## Gd₂O₃ (gadolinium oxide), (11-20) surface slab, about 7 Å thick
PBEsol+SOC results
total magnetic moment per atom: 2.78 μB/atom

## Ti2TaNb3 (space group P-1), (010) surface, 16.0 Å film
SOGGA results
remark: doubtful: it includes the strain energy of another functional's geometry
surface energy: 2.49 J m-2

## tetragonal PtCu₃ (space group No. 139), copper-site palladium (Pd_Cu) (site 2 of 2), 1 in 24
r2SCAN results
lattice constant a: 3.720 angstrom
c lattice constant: 7.315 angstrom
average nearest-neighbor distance at the 12-coordinate dopant site: 2.649 angstrom
relative variation of the volume per atom: 0.966 %

## CaNi2In2 (space group C2/m), (110) surface, 11.1 Å film
r2SCAN+rVV10 results
surface energy: 1.27 J m-2

## TaMoFe4, (10-10) film, about 8 Å thick, with Ru for the outermost Fe
v2-sregTM results
total magnetic moment per atom: 0.79 μB/atom

## trigonal Cu₂In₃ (space group No. 164)
r2SCAN results
density of states within about 0.4 eV of the Fermi energy: 0.332 states/eV per atom

## orthorhombic Y₆Rh₅Cu(010) slab (space group No. 65), 7.2 Å film
r2SCAN+SOC results
E_vac − E_F: 3.55 eV

## monoclinic SrGa₄O₇ (space group No. 15), gallium-site mercury (Hg_Ga) (site 1 of 2), 1 in 8
LDA results
remark: doubtful: it includes the strain energy of another functional's geometry
substitution energy E_sub: 5.30 eV

## rhombohedral Co₃Ni₃Cu (space group No. 160)
SevenNet-0 (machine-learned potential) results
C44: 42.37 GPa
isotropic Poisson ratio (VRH): 0.360

## orthorhombic Sr₂Pt₄Zn₃Ga (space group No. 21), zinc-site gold (Au_Zn) (4-fold site), 1 in 9
r2SCAN+SOC results
density of states within about 0.4 eV of the Fermi energy: 0.309 states/eV per atom

## Ca6Pd5 (space group C2/m), Au substituting for Pd (site 1 of 3), 1 in 15
r2SCAN results
lattice constant a: 8.614 angstrom
lattice parameter b: 14.90 angstrom
c lattice constant: 4.967 angstrom
average nearest-neighbor distance at the 8-coordinate dopant site: 3.079 angstrom
relative variation of the volume per atom: 0.569 %

## Nb₃ReSe₈, neutral vacancy on the selenium sublattice (V_Se) (site 3 of 4) in a sheet, 36-atom cell
PBEsol results
remark: doubtful: the result may have an error that comes from the set-up or the analysis
E_vac − E_F: 5.12 eV

## monoclinic Cu₇IrAl₈O₁₆ (space group No. 10), far pair
r2SCAN results
calculated largest gap near E_F: 1.320 eV
calculated gap between the highest occupied and lowest unoccupied levels: 0.000 eV

## W2S2SeTe (space group P3m1), neutral S vacancy (site 3 of 4), 36-atom cell
r2SCAN+rVV10 results
mean outward relaxation of the nearest neighbours around the defect: -0.002 angstrom
maximum displacement of a host atom from its unrelaxed position: 0.079 angstrom

## rhombohedral Y₅Sc₃As₈ (space group No. 166), neutral vacancy on the arsenic sublattice (V_As) (next to 3 Sc and 3 Y), 32-atom cell
PBEsol results
remark: doubtful
net spin magnetization integrated over the cell: 0.317 Bohr magnetons
largest atomic spin magnetic moment: 0.011 Bohr magnetons

## tetragonal ordered AlP₀.₄Sb₀.₆ (space group No. 119)
LDA results
m_h* (harmonic average over directions): 0.217 m₀